- Ge2 Hf1 Ni3 (space group C2/m, monoclinic): LDA spin-fluctuation repulsion μ_s 0.16
- Cu1 Sc1 Te2 (space group R3m, rhombohedral): Boltzmann equation in the hybrid HSE06 off-diagonal fraction κ_OD/κ_L at 300 K from phonon Boltzmann transport at the HSE06 level 1.90 %, ratio of maximum to minimum directional lattice thermal conductivity at 300 K from the Boltzmann transport equation with HSE06 1.34, smallest eigenvalue of κ_lat (HSE06, phonon BTE, T = 300 K) 3.02 W/m·K, mean relative phonon linewidth at 300 K (BTE, HSE06) 2.72 %, average lattice thermal conductivity at 300 K (HSE06) 3.7 W/m·K
- Ca1 Ge2 O10 Sr1 Ti2 (space group P2₁, monoclinic): r2SCAN ΔH_f -2.9 eV/atom
- F8 Hf1 Li2 Pb1 (space group I-4, tetragonal), gap: HSE06, wavelength: 589, thickness: 500: r2SCAN with spin-orbit coupling, by independent particles and with the shift to HSE06's gap, where absorption reaches 1 per μm (remark: by direct transitions alone, 0.05 eV above the indirect gap) optical absorption edge (taken at α = 1 μm⁻¹, SOC included) 6.63 eV
- Rb2Cd2Si2O7 (space group P-31m), (10-10) surface: r2SCAN+rVV10 E_vac − E_VBM 4.0 eV
- spinel cobalt chromite: r2SCAN+U mass per unit volume 5.18 g/cm³, formation energy with respect to competing phases -81 meV atom⁻¹; vs experiment: density = 5.14 g/cm³ (298 K)
- Ag2CdSiSeS3 (space group Pc): HSE06 calculated smallest direct band-gap energy E_g,dir 2.41 eV
- Mg2 Te3 Zn1 (space group Cc, monoclinic), (13-3) surface plane: r2SCAN+rVV10 surface energy σ 0.5 J/m2
- Cd6 Pd1 (space group Cmcm, orthorhombic): r2SCAN mass per unit volume 9.02 g/cm³, formation energy with respect to competing phases 8 meV atom⁻¹, cohesive energy per atom 1.68 eV/atom, electronic DOS g(E_F) 0.28 per eV per atom
- distorted infinite-layer CaFeO₂, temperature: 300: Boltzmann equation in r2SCAN (remark: without scattering by spins) average lattice thermal conductivity at 300 K from the Boltzmann transport equation with r2SCAN 6.98 W/m·K, r2SCAN BTE phonon thermal conductivity κ_ph in the direction of poorest heat conduction at 300 K 4.88 W/m·K, ratio of largest to smallest principal lattice thermal conductivity at 300 K from the phonon Boltzmann equation at the r²SCAN level 1.64
- barium yttrium oxide (space group Pnma, orthorhombic): r2SCAN largest eigenvalue of κ_lat (r2SCAN, phonon BTE, T = 600 K) 4.29 W/m·K
- C4 In1 Zr3 (space group Pm-3m, cubic): r2SCAN ΔH_f -0.3 eV/atom
- Sr4Nb25O40 (space group P2/m), (100) surface: r2SCAN electron work function 3.3 eV
- Ca3 O4 Zn1 (space group P4/mmm, tetragonal): r2SCAN bulk elastic modulus 123 GPa
- Ge2 Ni1 U2 (space group C2/m, monoclinic): r2SCAN mass per unit volume 12.09 g/cm³, formation energy with respect to competing phases 41 meV atom⁻¹, cohesive energy per atom 5.10 eV/atom, electronic DOS g(E_F) 0.69 per eV per atom
- Ga2 S1 Se1 (space group P3m1, trigonal), (10-14) surface plane: r2SCAN+rVV10 (remark: perhaps lowered by a distortion) surface energy σ 0.3 J/m2
- Cr5SiB2 (space group I4/mcm): r2SCAN ratio of the second-largest to the largest principal plasma energy 1, planar-surface α_s 45 %, T_vis (daylight, 10 nm thick film) 20 %, −Re(ε)/Im(ε) at a wavelength of 350 nm 0.00, reflectance at 350 nm 48 %, reflectance contrast between polarisations at 350 nm 4 points
- copper chromite (space group I4₁/amd, tetragonal): HSE06 magnetic moment 0.0 μ_B/atom; vs experiment: saturation moment per atom = 0.071 μB (tetragonal spinel (c/a < 1), approximate)
- Au1 In1 Se2 (space group I-42m, tetragonal): r2SCAN with the gap of HSE06, with independent particles max. principal RI (λ = 1310 nm) 2.66
- Fe2 Rh5 Si1 (space group P4/mmm, tetragonal): r2SCAN magnetic moment 1.1 μ_B/atom
- As3 Ti5 (space group Pnma, orthorhombic), (011) surface plane: r2SCAN electron work function 4.0 eV
- Nb1 Tc1 Zr1 (space group P4/nmm, tetragonal), spin-orbit: if heavy: r2SCAN phonon-limited resistivity at 300 K along the most conductive direction (r2SCAN, with any spin-orbit correction) 20.38 μΩ·cm, resistivity anisotropy ρ_max/ρ_min (r2SCAN, with any spin-orbit correction) 1.85, Ziman resistivity ρ_e-ph at T = 77 K (r²SCAN plus SOC correction, if any) 3.76 μΩ·cm, phonon-limited TCR at 300 K (r2SCAN, including any SOC correction) 0.361 % per K, Drude relaxation time at 300 K (r2SCAN, with any spin-orbit correction) 8.4 fs, plasma energy ħω_p (r2SCAN) 4.92 eV
- Pr2Rh2Cu (space group Cmce): r2SCAN rigidity modulus 23 GPa, modulus of elasticity 64 GPa
- Zn2SiSe4 (space group I-4): r2SCAN magnetic moment 0.0 μ_B/atom
- Sb1 Sc2 Te1 (space group R-3m, rhombohedral), (10-14) surface plane: r2SCAN surface energy σ 0.5 J/m2
- M'-YTaO4 (space group P2/c): AMSET without the carriers' screening of phonons (r2SCAN's bands fitted to HSE06's, with spin-orbit coupling) fraction of hole scattering due to polar phonons in the pure crystal at 600 K 99 %, p-type power factor anisotropy at 600 K (AMSET, best-axis peak over worst-axis value at the same doping) 1.5, doping-optimised p-type AMSET power factor along the most favourable axis at 600 K 2.8 μW/(cm K²), AMSET electrical conductivity at 600 K for a hole concentration of 10¹⁹ cm⁻³ 2 S/cm, μ_p from AMSET at 600 K and 10¹⁹ holes/cm³ 1 cm2/V·s
- G-La2Si2O7 (space group P21/c): r2SCAN with the gap of HSE06, with independent particles largest principal value of the long-wavelength refractive index n_∞ 1.75, single-oscillator energy E_0 12.1 eV
- barium metasilicate (space group I4₁/a, tetragonal): HSE06 calculated smallest direct band-gap energy E_g,dir 4.19 eV, mass per unit volume 5.10 g/cm³, formation energy with respect to competing phases 361 meV atom⁻¹; vs experiment: BaSiO3 (P212121): density = 4.44 g/cm³
- As1 Se1 Te1 (space group C2/m, monoclinic): HSE06+D3 calculated smallest direct band-gap energy E_g,dir 0.25 eV, mass per unit volume 6.02 g/cm³, formation energy with respect to competing phases 49 meV atom⁻¹
- Br5 In1 Sn2 (space group I4/mcm, tetragonal), (110) surface plane: r2SCAN+rVV10 surface energy σ 0.2 J/m2
- Ag2 Ga2 Se3 Te1 (space group C2, monoclinic), (20-1) surface plane: r2SCAN+rVV10 surface energy σ 0.5 J/m2
- Hg2 S1 Se1 (space group P-4m2, tetragonal), (001) surface plane: r2SCAN+rVV10 surface energy σ 0.3 J/m2